First-principles data

With r²SCAN+rVV10, we obtain for atomic Cl adsorbed on fluorinated bixbyite Y2O3(111), with 9.3 F per nm² (0.52/nm² coverage) (remark: a self-trapped state could be lower; the gap nearly closes, so it's sensitive to the cell and method; one of several forms of this termination) a minimum Cl-Y distance between adsorbate Cl and surface Y of 2.59 Å.